Simulation summary

hybrid DFT (HSE06) gives an In dopant on a Mg site in MgPtCu$_4$ [F-43m] (1 in every 4 substituted) (remark: doubtful) a substitution energy of 0.54 eV.
OFR2 gives an Al dopant on a Cd site in CdHg$_2$SeTe$_2$ [C2] (1 in every 4 substituted) (remark: doubtful: it includes the strain energy of another functional's geometry) a substitution energy of 0.58 eV.
hybrid DFT (HSE06) gives a Cd dopant on an Al site in purple gold (AuAl$_2$) (1 in every 16 substituted) (remark: doubtful: it includes the strain energy of another functional's geometry) a substitution energy of 0.93 eV.
MACE-MPA-0 (machine-learned potential) gives a C dopant on a S site in V$_5$S$_4$ [I4/m] (1 in every 12 substituted) a substitution energy of 1.66 eV.
MACE-MPA-0 (machine-learned potential) predicts that Se substituting for I (site 2 of 4) in MoI3 [Pmmn] (1 in 24) (remark: doubtful: it includes the strain energy of another functional's geometry) has a substitution energy of -0.12 eV.
DFT (LDA) gives a S dopant on a Se site in PbSe$_2$ (lead diselenide) [I4/mcm] (1 in every 16 substituted) a substitution energy of -0.16 eV.
r²SCAN+SOC predicts that Zr substituting for Sc in Sc4Ru3In [P4/mmm] (1 in 16) (remark: doubtful: it includes the strain energy of another functional's geometry) has a substitution energy of -0.09 eV.
vdW-DF-C09 gives a P dopant on a Te site in MgY$_2$Te$_4$ [I4$_1$/amd] (1 in every 16 substituted) (remark: doubtful: it includes the strain energy of another functional's geometry) a substitution energy of 1.46 eV.
optPBE-vdW predicts that Te substituting for Sb (next to 1 Ga and 3 In) in In2Ga4AlSb7 [Imm2] (1 in 14) (remark: doubtful) has a substitution energy of -0.08 eV.
hybrid DFT (HSE06) gives a Hf dopant on a Ta site in TaV$_2$Si$_6$ [C222] (1 in every 4 substituted) a substitution energy of 0.43 eV.
DFT (r2SCAN) gives an Al dopant on a Zn site in Cr$_4$ZnC$_2$P [P-6m2] (1 in every 4 substituted) (remark: doubtful: the cells may be in different spin or electronic states, so their differences needn't come from the stated change) a substitution energy of -2.29 eV.
DFT (PBEsol) gives Ga substituting for Sn in HfZrSn [P4/nmm] (1 in 8) a substitution energy of 0.21 eV.